DFT results

Compound & System & Functional & Bader charge of the reacting Ir atom at the transition state [e] & Bader charge of the reacting Ti atom at the transition state [e] & Bader charge of the reacting Cl atom at the transition state [e] \\
\hline
bare Ir(111) facet & reaction TiCl3* → TiCl2* + Cl* (further dissociation; following TiCl4 → TiCl3* + Cl*; the grafted Ti is bonded to three Ir of the surface), 1.02 nm² cell & r2SCAN+rVV10 & -0.32 & 1.74 & -0.46 \\